Computed values

titanium aluminum phosphide (TiAlP₂) (#115)
functional: SevenNet-l3i5 (machine-learned potential)
formation energy: -0.60 eV per atom

CdGe₂Cl₆ (#164)
functional: rev-vdW-DF2
formation energy: -1.02 eV per atom

Ca₂SbNbO₆ (#123)
functional: MACE-MPA-0 (machine-learned potential)
formation energy: -2.36 eV per atom

intermetallic CoMn (#187)
functional: GGA-PBE
remark: doubtful
formation energy: 0.03 eV per atom

NaCl-type GaTe
functional: r2SCAN+D3(BJ)
remark: doubtful: it includes the strain energy of another functional's geometry
formation energy: -0.24 eV per atom
experimental value: GaTe (C2/m): formation enthalpy = -78 kJ/mol (298 K, calorimetry)

Sn2SiGe3 (P3m1)
functional: r²SCAN
formation energy: 0.13 eV per atom

Pb₂SbNbO₆ (#25)
functional: SevenNet-l3i5 (machine-learned potential)
formation energy: -1.61 eV per atom

silver vanadium fluoride (Ag₄VF₇) (#8)
functional: PBE+U
formation energy: -1.85 eV per atom

ordered Sn₀.₅Si₁.₅GeC (#156)
functional: DFT-LDA
remark: doubtful: it includes the strain energy of another functional's geometry
formation energy: 0.14 eV per atom

PdTe2 (Pa-3)
functional: RPBE
remark: doubtful: it includes the strain energy of another functional's geometry
formation energy: -0.26 eV per atom
experimental value: PdTe2 (P-3m1): formation enthalpy = -75.75 kJ/mol (298.15 K, solution calorimetry)

Sb₂Sr₂CaCu₂O₈ (#139)
functional: DFT-LDA
remark: doubtful: it includes the strain energy of another functional's geometry
formation energy: -2.07 eV per atom

titanium iridium palladium silicide (TiIrPd₂Si₄) (#6)
functional: GGA-PBEsol
formation energy: -0.55 eV per atom

Sr2SnTiO6 (Pmm2)
functional: GGA-PBE
formation energy: -2.67 eV per atom

ordered InAs₀.₇₅Sb₀.₂₅ (#8)
functional: r²SCAN
formation energy: -0.33 eV per atom

CaCd₂AsBi (#156)
functional: DFT-LDA
formation energy: -0.47 eV per atom

Nb₃Si₃C₅ (#8)
functional: PET-OMat-S (machine-learned potential)
formation energy: 0.14 eV per atom